First-principles data

| formula | symmetry | case | functional | remark | result |
|---|---|---|---|---|---|
| Ge2LaPd2 | I4/mmm | - | PBE | - | density of electronic states g(E) within roughly 0.4 eV on either side of the Fermi level 0.585 states/eV per atom |
| AlCoPtTi | Pmmm | - | PBEsol | doubtful: the average over energy may be far from the value at the Fermi level itself, and can even change the other way | density of electronic states g(E) within roughly 0.4 eV on either side of the Fermi level 0.995 states/eV per atom |
| Co3Ni | Imm2 | - | PBEsol | - | density of electronic states g(E) within roughly 0.4 eV on either side of the Fermi level 0.990 states/eV per atom; spin polarization ratio near the Fermi energy -61.23 %; maximum local spin moment 1.607 Bohr magnetons |
| Fe4Sb2SeTe | P-6m2 | 1:1 superlattice | r2SCAN | - | density of electronic states g(E) within roughly 0.4 eV on either side of the Fermi level 0.863 states/eV per atom; spin polarization ratio near the Fermi energy -45.35 %; maximum local spin moment 2.416 Bohr magnetons |
| AgAu | P4/mmm | 1:1 superlattice | PW91 | doubtful: the k-mesh, or the interpolation on it, may be too coarse | density of electronic states g(E) within roughly 0.4 eV on either side of the Fermi level 0.288 states/eV per atom |
| ordered NiGe0.5Si0.5 | P2_1/m | - | LDA | - | density of electronic states g(E) within roughly 0.4 eV on either side of the Fermi level 0.314 states/eV per atom |
| NiRu2 | P-3m1 | - | r2SCAN | - | density of electronic states g(E) within roughly 0.4 eV on either side of the Fermi level 1.251 states/eV per atom |
| HfTiGe2 | Amm2 | - | vdW-DF2 | doubtful: this method may have relaxed the cell to another structure than the given one | density of electronic states g(E) within roughly 0.4 eV on either side of the Fermi level 0.545 states/eV per atom |